Calculated properties

InGaZnO4 in a low-density amorphous state at 4.75 g/cm³, Zn atom (bonded to 4 O; 3.58 Å from the defect) (the higher in coupling of 2 such) at interstitial H (charge -1; as H on metal; nearest metals Ga at 1.7 Å, In at 2.0 Å, In at 2.4 Å, In at 3.2 Å and Ga at 3.4 Å) / r²SCAN (remark: such values missed their lab check; a learned potential made the glass; usually not the lowest form at this charge) / electric quadrupole interaction constant C_Q(⁶⁷Zn) 23.3 MHz / η_Q 0.47